Computed values

compound & case & theory & result \\
\hline
VSe2 & sheet & PBE & mean 2D Young's modulus 76.06 N/m; largest single-site spin moment (m$_{max}$) 0.999 μB \\
WMoTe4 & sheet & MACE-MPA-0 (machine-learned potential) & mean 2D Young's modulus 70.23 N/m \\
LuNaAsCl & nanosheet & r2SCAN+D4 & mean 2D Young's modulus 52.16 N/m \\
platinic oxide (PtO$_{2}$) & nanosheet & LDA & mean 2D Young's modulus 141.8 N/m \\
Y2OSe2 & sheet & r2SCAN & mean 2D Young's modulus 205.9 N/m \\
BiAsSe$_{2}$Te & nanosheet & PBE & mean 2D Young's modulus 56.69 N/m \\
molybdenum(IV) selenide (MoSe$_{2}$) & nanosheet & GFN1-xTB (tight binding) & mean 2D Young's modulus 74.25 N/m \\
Bi$_{2}$STe$_{2}$ & nanosheet & PBE & mean 2D Young's modulus 50.67 N/m \\
MgTiO3 & sheet & PET-OMAD-S (machine-learned potential) & mean 2D Young's modulus 101.3 N/m \\
MoS2 & sheet & LDA & mean 2D Young's modulus 138.8 N/m \\
stannous sulfide (SnS) & nanosheet & PBEsol & mean 2D Young's modulus 33.78 N/m \\
ScSbSeTe2 & sheet & PET-OMat-S (machine-learned potential) & mean 2D Young's modulus 51.47 N/m \\